Calculated properties

Ta3S2 (Aem2, orthorhombic) by DFT (r2SCAN) → ΔEf -0.88 eV atom⁻¹